Calculated properties

SevenNet-0 (machine-learned potential) run on HfO9Pb3TiZr (space group P3m1) finished: E_mix (ref. Pb3Zr2TiO9 and Pb3Hf2TiO9, both P3m1) = 1.210 meV per atom